First-principles data

- WPN3 (R3m): r2SCAN+rVV10 total magnetic moment per atom 0.00 Bohr magnetons per atom
- TbInSiO5 (C2/c): DFT-r2SCAN (remark: 4f levels left out) calculated direct band gap 3.44 eV
- CuO (P42/mmc): DFT-r2SCAN largest atom-resolved magnetic moment 0.58 Bohr magnetons, magnetic polarization J 0.00 T, E(lowest non-FM order) − E(FM) -39 meV per magnetic atom; vs experiment: CuO (C2/c): ordered moment = 0.6 μB (for Cu, approximate)
- hexagonal YCu2Si (P6_3/mmc): DFT-r2SCAN crystal density 6.13 g cm⁻³, decomposition energy (negative if stable) 81 meV atom⁻¹, energy of cohesion 4.61 eV atom⁻¹, DOS at the Fermi level 0.52 per eV per atom
- Ni2MoS5 (P-6m2): r2SCAN+rVV10 (remark: the magnetic order is undecided) largest atom-resolved magnetic moment 0.41 Bohr magnetons, magnetic polarization J 0.09 T, magnitude of the spin polarisation P at the Fermi energy 1 %, E(lowest non-FM order) − E(FM) 0.0 meV per magnetic atom
- tetragonal NiMnTi2N4 (P4/mmm): DFT-r2SCAN cell volume per atom 9.3 Å³ per atom
- rhombohedral CsVF3 (R3m): r2SCAN+U shear modulus 31 GPa, Young's modulus (Y) 79 GPa
- tetragonal Bi2O3 (P4_12_12): r2SCAN+rVV10 heat of formation -1.32 eV atom⁻¹; vs experiment: Bi2O3 (monoclinic, P21/c): formation enthalpy = -574 kJ/mol (298 K)